Formula, Space group, Theory, Remark, Formation energy [eV per atom], lab value
Ag2Al2Se3S, C2, GGA-PBEsol, -, -0.62, -
La2TiO5, Cmcm, HSE06, doubtful: it includes the strain energy of another functional's geometry, -3.36, -
NiGaSb, No. 166, SCAN+rVV10, -, -0.24, -
ScRhNiLi, F-43m, HSE06, -, -0.53, -
Mg3CdTe2S2, Cmm2, GGA-PBEsol, -, -0.93, -
Al2Ga2P2AsSb, Pmm2, GGA-PBEsol, -, -0.32, -
ZrNiGe, P63mc, r²SCAN, -, -0.83, -
BGaAl₃As₅, No. 44, GGA-PBEsol, -, -0.20, -
RbCaSbI6, P312, GGA-PBEsol, -, -1.22, -
RuIn₃, No. 136, GGA-PBEsol, -, -0.15, -
Zn2SiGeSb4, I-4, rev-vdW-DF2, -, 0.03, -
MgLa₂Al₇, No. 115, HSE06, doubtful: it includes the strain energy of another functional's geometry, -0.40, -
Cd₄Zn₃S₅Te₂, No. 160, r2SCAN+rVV10, -, -0.71, -
Pb₂Cd₂SSe₃, No. 6, vdW-DF-cx, doubtful: it includes the strain energy of another functional's geometry, -0.53, -
TiNiAg, No. 107, LAK, doubtful: it includes the strain energy of another functional's geometry, 0.00, -
BaCuZnGa, No. 160, SevenNet-0 (machine-learned potential), -, -0.27, -
AgBTe2, I-42d, SevenNet-l3i5 (machine-learned potential), -, 0.15, -
CuCd₂As₂O₈, No. 2, SevenNet-l3i5 (machine-learned potential), -, -1.13, -
Pd₃Si, No. 221, SCAN, -, -0.44, Pd3Si (Pnma): formation enthalpy = -252.3 kJ/mol
SrLaAgGe, No. 216, MACE-MPA-0 (machine-learned potential), -, -0.50, -
TlRbHgTe, No. 216, HSE06, -, -0.51, -
Zr₄CN, No. 65, PET-OMAD-S (machine-learned potential), -, -1.06, -
Al₂Si₂O₇, No. 12, GGA-PBEsol, -, -2.90, Al2Si2O7 (metakaolinite): formation enthalpy = -3341 kJ/mol (298 K)
GeSi₅C₆, No. 156, r²SCAN, -, -0.23, -